First-principles data

Within HISS, a Si dangling bond (backed by two Si and one Ge, a centre of the Pb family) near the interface of SiO2 on Si0.75Ge0.25(001) strained to Si (0.9 Å into the Si0.75Ge0.25 from interface 1, total charge 0, reaction: Si-F + H2O → Si-OH + HF) (remark: one path at one site in one model; not checked against measurements) is found to have an energy of the transition state relative to the neutral passivated site alone and H2O in the gas of 1.11 eV and an energy of the final state relative to the neutral passivated site alone and H2O in the gas of 0.05 eV.
Within HISS, a near-interface Si dangling bond backed by three O, SiO$_2$ on Si$_{0.5}$Ge$_{0.5}$(001) strained to Si (3.6 Å into the amorphous SiO2 from interface 2, total charge 0, reaction: Si-Cl + H2O → Si-OH + HCl) (remark: one path at one site in one model; not checked against measurements) is found to have an energy of the transition state relative to the neutral passivated site alone and H2O in the gas of 1.23 eV and an energy of the final state relative to the neutral passivated site alone and H2O in the gas of -0.24 eV.
an As• site back-bonded to two Ga and one As, near the interface of Al$_2$O$_3$ grown on As-terminated GaAs(001) (1.6 Å into the GaAs from interface 2, the lower As-terminated (001) face of GaAs against Al2O3, total charge 0, reaction: As-H + H2O → As-OH + H2) was studied in HSE06 (remark: one path at one site in one model; a route with other bond changes is lower; an end point may not be fully relaxed; more than one step, with one saddle converged; a lower spin state wasn't relaxed; not checked against measurements), where its energy of the transition state relative to the neutral passivated site alone and H2O in the gas equals 2.26 eV.